Calculated properties

- orthorhombic MnCo (Pmma): HSE06 cell volume per atom 9.8 A^3/atom
- tetragonal CdSn4Te5 (I4/m): r2SCAN DOS near EF (about ±0.2 eV) 0.104 states/eV per atom
- tetragonal Ca2Zn7Ga (P-4m2), substitutional gold on the zinc site (AuZn) (site 2 of 5), 7.14% Au: PBEsol DOS near EF (about ±0.4 eV) 0.411 states/eV per atom
- trigonal Li3PrSb2 (P-3m1), neutral lithium-site vacancy (VLi) (12-fold site), 36-atom cell: HISS (remark: doubtful: the cells may be in different spin or electronic states, so their differences needn't come from the stated change) DOS near EF (about ±0.4 eV) 0.493 states/eV per atom, spin polarization near the Fermi level 69.33 %, total spin moment per cell 11.97 μ_B, largest single-site spin moment (m_max) 2.257 μ_B
- orthorhombic Cs2K4IBr5 (Cmmm): r2SCAN+D4 electron effective mass 0.40 m₀
- tetragonal Fe2RhAu(100) surface (I4/mmm), 5.7 Å film: MS-B86bl calculated band gap 0.00 eV
- Hf3Ta2NbN6 (P3m1), neutral Nb-on-Hf antisite (site 2 of 3), 48-atom cell: HSE06 DOS near EF (about ±0.4 eV) 0.225 states/eV per atom
- trigonal In6N2P3As (P3m1): r2SCAN unit cell dimension a 3.982 Å, c-axis length 19.73 Å
- 3R-molybdenum disulfide, substitutional arsenic on the molybdenum site (AsMo), 1 in 16: rVV10 calculated largest energy gap near the Fermi level 0.360 eV, calculated highest occupied to lowest unoccupied eigenvalue gap 0.000 eV
- rhombohedral IGZO (R3m), substitutional iridium on the indium site (IrIn), 1 in 7: DSH (remark: doubtful) calculated largest energy gap near the Fermi level 2.916 eV; vs lab value: undoped InGaZnO4 (R-3m): band gap = 3.5 eV (single crystal)
- hexagonal Sc3ZnAl3Ge2 (P-62m): r2SCAN unit cell dimension a 6.801 Å, c-axis length 3.944 Å, density 4.482 g/cm^3, mean nearest-neighbour (NN) spacing 2.637 Å, minimum interatomic distance 2.582 Å
- Hf6Al2N (Fm-3m), neutral N vacancy, 36-atom cell, from the pure elements: r2SCAN (remark: doubtful) E_form 3.37 eV
- stannite-type Cu2HgGeTe4(100) surface, 6.1 Å film: LDA (remark: doubtful: it includes the strain energy of another functional's geometry) specific surface energy 0.60 J m⁻²
- Ga8Te4SeS3 (Pm), P substituting for Te (site 4 of 4), 1 in 8: r2SCAN+D3(BJ) unit cell dimension a 6.594 Å, unit-cell edge length b 3.831 Å, c-axis length 16.29 Å, ⟨d⟩ from the doped site to its 3 NNs 2.333 Å, per-atom volume change ΔV/V0 -2.951 %
- monoclinic ZrPt4S5Se5 (Cm), two-dimensional crystal, 2 layers: HSE06+D3(BJ) electron effective mass 0.71 m₀
- Ga2S2Te (R-3m), sheet, 2 layers: r2SCAN+D3(BJ) cleavage energy 0.34 J m⁻²